Calculated properties

When Ca$_{7}$Gd$_{2}$O$_{10}$ in R$\bar{3}$m is calculated with r²SCAN, the magnetization M is 0.00 μB/atom.

We ran r2SCAN+U on MgVBrCl$_{3}$ in P2/m and found that its ΔH$_{f}$ is -1.71 eV/atom.

We ran r2SCAN+rVV10 on K$_{2}$Be$_{3}$O$_{3}$S in P321 and found that its average volume per atom is 18.5 Å^3/atom.

We ran PBE on V$_{3}$Re in Pm$\bar{3}$n and found that its magnetization M is 0.00 μB/atom.

When AgBiI$_{4}$ in P2/m is calculated with HSE06, the ΔH$_{f}$ is -0.45 eV/atom.

We ran r²SCAN on ZrPdZn in Pnma and found that its magnetization M is 0.00 μB/atom.

We ran r²SCAN on TiFe$_{6}$Ga$_{6}$ in Immm and found that its largest atomic magnetic moment is 2.50 Bohr magnetons, its spontaneous magnetization is 0.90 T, its absolute value of the spin polarization at E$_{F}$ is 38 % and its energy of the lowest non-ferromagnetic order relative to the ferromagnetic state is 30 meV per magnetic atom.

We ran r2SCAN+rVV10 on Mg2TiO3(TeO3) in P-3 and found that its density is 4.28 g cm⁻³, its E$_{hull}$ (compound itself excluded from the hull) is 29 meV atom⁻¹ and its cohesive energy E$_{c}$ is 5.41 eV/atom.

When K5YO4 in I-42m is calculated with r²SCAN, the magnetization M is 0.00 μB/atom.

When MgBe(BH$_{4}$)$_{4}$ in P$\bar{4}$ is calculated with r²SCAN, the average volume per atom is 7.2 Å^3/atom.

When chalcopyrite AgAlS$_{2}$ is calculated with r²SCAN, the density is 3.89 g cm⁻³, the E$_{hull}$ (compound itself excluded from the hull) is -79 meV atom⁻¹ and the cohesive energy E$_{c}$ is 4.01 eV/atom. Experimentally, it has a density of 3.94 g/cm³ (chalcopyrite).

We ran PBE on Ti$_{15}$Ga$_{2}$Sn$_{3}$ in R3m and found that its modulus of rigidity (G) is 19 GPa and its Young's modulus of elasticity is 54 GPa.